Within DFT (r2SCAN), YTa2B6 [P6/mmm] is found to have a mean Bader basin volume (Y) of 11.4 Å³, a mean Bader basin volume (Ta) of 12.4 Å³ and a mean Bader basin volume (B) of 8.8 Å³.
Within r2SCAN+rVV10, SrAg2SnSe2S2 [C2] is found to have a field gradient Vzz (Sn) of 1.52 ×10²¹ V/m², a field gradient's asymmetry (Sn) of 0.77, a field gradient Vzz (Se) of 26.1 ×10²¹ V/m², a field gradient's asymmetry (Se) of 0.61, a field gradient Vzz (S) of 11.2 ×10²¹ V/m² and a field gradient's asymmetry (S) of 0.70.
Within DFT (r2SCAN), YbPbF<sub>5</sub> [C2/c] is found to have an other spins edge below the valence band top of 0.53 eV and an other spins edge above the conduction band bottom of 3.88 eV.
Within r2SCAN shifted to the HSE06 gap, Sn<sub>3</sub>Na<sub>4</sub>F<sub>10</sub> [C2/c] is found to have a refractive index at long wavelengths of 1.59, an electronic permittivity of 2.53, a refractive index at 589 nm of 1.63, a birefringence at long wavelengths of 0.049, a birefringence at 589 nm of 0.066 and a Abbe number of 21.
InNb<sub>4</sub>C<sub>2</sub>P [P-6m2] was studied in DFT (r2SCAN), where its states at the Fermi level per eV per atom of its element (Nb 4d) equals 0.74, its states at the Fermi level per eV per atom of its element (In 5s) equals 0.042, its states at the Fermi level per eV per atom of its element (In 5p) equals 0.21, its states at the Fermi level per eV per atom of its element (C 2p) equals 0.11 and its states at the Fermi level per eV per atom of its element (P 3p) equals 0.096.
Within DFT (r2SCAN), InAg<sub>3</sub>F<sub>6</sub> [R-3c] is found to have an electrons per atom (filled shells, Ag 4d) of 9.9, a band centre from the valence band top (filled shells, Ag 4d) of -0.78 eV, an electrons per atom (filled shells, In 5s) of 0.4, a band centre from the valence band top (filled shells, In 5s) of -6.29 eV, an electrons per atom (filled shells, In 5p) of 0.5 and a band centre from the valence band top (filled shells, In 5p) of -4.75 eV.
Within DFT (r2SCAN), EuCu2 [Imma] is found to have a net moment of 2.37 μB/atom.
Within DFT (r2SCAN), ReTl<sub>2</sub>KBr<sub>8</sub> [P2/m] is found to have a mean spins with what they induce (Re) of 1.99 μB.
ZnLaRbS<sub>3</sub> [Cmcm] was studied in r2SCAN+rVV10 shifted to the HSE06 gap, where its onset of direct absorption at 1 per μm equals 3.81 eV, its theoretical onset above band gap equals 0.15 eV, its onset of direct absorption at 10 per μm equals 4.38 eV, its direct absorption at 589 nm equals 0.00 per μm and its efficiency of an ideal solar cell 0.5 μm thick by direct absorption equals 0.3 %.
MgIn2VF6 [Fm-3m] was studied in r2SCAN+U, where its bulk over shear modulus equals 2.60, its longitudinal sound speed equals 4.91 km/s, its transverse sound speed equals 2.48 km/s, its mean sound speed equals 2.78 km/s, its Debye temperature equals 343 K and its minimum lattice thermal conductivity equals 0.94 W/(m K).
TiVC [P3m1] was studied in DFT (r2SCAN), where its interband ε2 (0.5 eV) equals 46, its interband ε2 (0.75 eV) equals 39, its interband ε2 (1 eV) equals 35, its interband ε2 (1.25 eV) equals 23, its interband ε2 (1.5 eV) equals 25 and its interband ε2 (2 eV) equals 23.
Within DFT (r2SCAN), Pt<sub>6</sub>FeLi [Fm-3m] is found to have a mean Bader basin volume (Li) of 3.0 Å³, a mean Bader basin volume (Fe) of 9.4 Å³ and a mean Bader basin volume (Pt) of 17.2 Å³.
Within hybrid DFT (HSE06), Er<sub>2</sub>Na<sub>3</sub>SbTe<sub>6</sub> [C2/m] (remark: 4f levels left out) is found to have a theoretical least direct gap of 2.42 eV, a theoretical band gap with spin-orbit coupling of 2.19 eV and a theoretical least direct gap with spin-orbit coupling of 2.25 eV.
AgRb<sub>4</sub>Cl<sub>7</sub> [C2/m] was studied in hybrid DFT (HSE06), where its theoretical band gap equals 0.00 eV.
Within DFT (r2SCAN), CdNi<sub>4</sub>Er [F-43m] is found to have an elastic constant (C11) of 230 GPa, an elastic constant (C12) of 111 GPa and an elastic constant (C44) of 80.0 GPa.
Sn<sub>3</sub>Zr<sub>5</sub>Se [P6<sub>3</sub>/mcm] was studied in DFT (r2SCAN), where its reflectance (450 nm) equals 45 %, its reflectance (550 nm) equals 44 %, its reflectance (633 nm) equals 50 % and its reflectance (650 nm) equals 50 %.
AlPtRhNi [I-4m2] was studied in DFT (r2SCAN), where its mean Bader basin volume (Ni) equals 10.5 Å³, its mean Bader basin volume (Rh) equals 17.2 Å³, its mean Bader basin volume (Pt) equals 20.4 Å³ and its mean Bader basin volume (Al) equals 5.1 Å³.
Cu<sub>2</sub>Cs<sub>2</sub>Te<sub>3</sub> [P-1] was studied in DFT (r2SCAN), where its r2SCAN gap without the coupling equals 0.47 eV.
C<sub>13</sub>H<sub>10</sub>BrN<sub>5</sub>O<sub>8</sub> [P1] was studied in r2SCAN+rVV10, where its electrons per atom (filled shells, N 2p) equals 2.5, its band centre from the valence band top (filled shells, N 2p) equals -6.95 eV, its electrons per atom (filled shells, Br 4p) equals 4.9 and its band centre from the valence band top (filled shells, Br 4p) equals -2.32 eV.
Within DFT (r2SCAN), U<sub>2</sub>PtS<sub>4</sub> [Fdd2] is found to have a mean Bader charge (Pt) of -0.30 e, a mean Bader charge (U) of 2.10 e and a mean Bader charge (S) of -0.97 e.
Cu<sub>3</sub>Pt<sub>12</sub>Rh [P4/mmm] was studied in DFT (r2SCAN), where its mean Bader charge (Rh) equals 0.33 e, its mean Bader charge (Pt) equals -0.15 e and its mean Bader charge (Cu) equals 0.50 e.
AgSbBr<sub>6</sub> [P4<sub>2</sub>/m] was studied in r2SCAN+rVV10, where its nearest neighbours (Sb–Br) equals 2.56 Å and its nearest neighbours (Ag–Br) equals 2.75 Å.
Ga<sub>5</sub>CoYb [P4/mmm] was studied in DFT (r2SCAN), where its elastic constant (C11) equals 190 GPa, its elastic constant (C12) equals 32.8 GPa, its elastic constant (C13) equals 54.0 GPa, its elastic constant (C33) equals 171 GPa, its elastic constant (C44) equals 66.0 GPa and its elastic constant (C66) equals 53.9 GPa.
Nb<sub>2</sub>CuSr<sub>3</sub>O<sub>9</sub> [C2/m] was studied in DFT (r2SCAN), where its elastic constant (C46) equals -1.8 GPa.